Simulation summary

formula; symmetry; system; method; remark; result
rhombohedral PbMgSeTe; R3m; lattice fixed to that of PbCdSeTe; DFT-LDA; -; computed direct gap Eg,dir 0.755 eV
trigonal In₅GaSe₃S₃; P3m1; (0001) in-plane biaxial strain of +2.25%; PET-OMAD-S+D3(BJ) (machine-learned potential); without LO-TO splitting; highest Γ-point phonon frequency 275 cm⁻¹
cubic TiOs₂Ge; Fm3̄m; -; r2SCAN meta-GGA; -; computed bandgap 0.00 eV
CdCu; P4/mmm; -; r2SCAN meta-GGA; -; volume 15.7 A^3/atom